Calculated properties

crystal & space group & case & method & remark & result \\
\hline
rocksalt ZrN & Fm-3m & (001)-oriented surface, slab thickness = 20.5 Å & r2SCAN & - & electronic density of states near the Fermi level (within about 0.2 eV) 0.342 states/eV per atom \\
CoCuAl & - & (100)-oriented slab, ~7 Å thick & PBE & doubtful & electronic density of states near the Fermi level (within about 0.2 eV) 0.979 states/eV per atom \\
B2 FeRh & Pm-3m & (110) surface, 6.3 Å film & PW91 & - & electronic density of states near the Fermi level (within about 0.2 eV) 0.875 states/eV per atom; electron spin polarization in an energy window around E_F -47.78 %; maximum local spin moment 3.215 μB \\
CdIn & P4/nmm & (110)-oriented surface, slab thickness = 4.5 Å & PBEsol & doubtful: the k-mesh, or the interpolation on it, may be too coarse & electronic density of states near the Fermi level (within about 0.2 eV) 0.699 states/eV per atom \\
VCrSe2 & P-3m1 & (10-10)-oriented surface, slab thickness = 6.3 Å & PBEsol & not the ground state & electronic density of states near the Fermi level (within about 0.2 eV) 0.851 states/eV per atom; electron spin polarization in an energy window around E_F 15.94 %; maximum local spin moment 3.173 μB \\
Li2Sn5 & P4/mbm & (100)-oriented surface, slab thickness = 10.2 Å & vdW-DF-cx & - & electronic density of states near the Fermi level (within about 0.2 eV) 0.424 states/eV per atom \\
PtCoOSe & R3m & (11-20)-oriented surface, slab thickness = 7.7 Å & PBE & - & electronic density of states near the Fermi level (within about 0.2 eV) 0.718 states/eV per atom \\
YTe & P6_3/mmc & (11-20)-oriented surface, slab thickness = 8.5 Å & PBE & - & electronic density of states near the Fermi level (within about 0.2 eV) 0.710 states/eV per atom \\
Si4C & R3m & (11-20)-oriented surface, slab thickness = 5.2 Å & r2SCAN & - & electronic density of states near the Fermi level (within about 0.2 eV) 0.165 states/eV per atom \\
alpha′-Ag3In & Pm-3m & (111)-oriented surface, slab thickness = 7.3 Å & PBE & doubtful & electronic density of states near the Fermi level (within about 0.2 eV) 0.544 states/eV per atom \\
Nb2CrMnP2 & Pmn2_1 & (100)-oriented surface, slab thickness = 7.0 Å & PBEsol & - & electronic density of states near the Fermi level (within about 0.2 eV) 0.909 states/eV per atom; electron spin polarization in an energy window around E_F -18.82 %; maximum local spin moment 2.986 μB \\
Ge7C & Cm & - & PBEsol & - & electronic density of states near the Fermi level (within about 0.2 eV) 0.079 states/eV per atom \\
AuGaSTe & R3m & - & WC & - & electronic density of states near the Fermi level (within about 0.2 eV) 0.133 states/eV per atom \\
ScAuGe & P6_3mc & (11-20)-oriented surface, slab thickness = 6.5 Å & rev-vdW-DF2 & - & electronic density of states near the Fermi level (within about 0.2 eV) 0.771 states/eV per atom \\
CoCuAl2 & Pmn2_1 & (100)-oriented surface, slab thickness = 4.1 Å & PBE & - & electronic density of states near the Fermi level (within about 0.2 eV) 0.610 states/eV per atom \\
AgCoAl & I4mm & (100) surface, 8.7 Å film & PBEsol & - & electronic density of states near the Fermi level (within about 0.2 eV) 0.910 states/eV per atom \\
ZrTiCoSi2 & I-4m2 & (100)-oriented surface, slab thickness = 3.8 Å & revPBE & - & electronic density of states near the Fermi level (within about 0.2 eV) 0.939 states/eV per atom \\
CrMoCN & P-6m2 & (11-20) surface, 5.5 Å film & r2SCAN & doubtful & electronic density of states near the Fermi level (within about 0.2 eV) 0.818 states/eV per atom \\
Ag2PdSn & P3m1 & (11-20)-oriented surface, slab thickness = 7.7 Å & r2SCAN & doubtful & electronic density of states near the Fermi level (within about 0.2 eV) 0.300 states/eV per atom \\
ordered PtS0.5SeTe0.5 & P3m1 & nanosheet, 2L & LDA & - & electronic density of states near the Fermi level (within about 0.2 eV) 0.264 states/eV per atom \\
TaMnIrAl & F-43m & - & LDA & doubtful & electronic density of states near the Fermi level (within about 0.2 eV) 0.040 states/eV per atom \\
Pt3Au2Cu & C2/m & (100)-oriented surface, slab thickness = 12.7 Å & PBEsol & - & electronic density of states near the Fermi level (within about 0.2 eV) 0.631 states/eV per atom \\
Ni2InSb & Pmn21 & - & PBEsol & - & electronic density of states near the Fermi level (within about 0.2 eV) 0.378 states/eV per atom \\
Na & Pm-3n & - & PW91 & - & electronic density of states near the Fermi level (within about 0.2 eV) 0.465 states/eV per atom \\